Calculated properties

Experimentally, ZnO (wurtzite, P63mc) has a formation enthalpy of -350 kJ/mol, or -1.81 eV/atom (300 K). Within r²SCAN, rock salt ZnO is found to have a formation enthalpy of -1.53 eV per atom.

Within HSE, LiCaMgSiN3 in C2/m is found to have a theoretical Eg (direct) of 4.63 eV.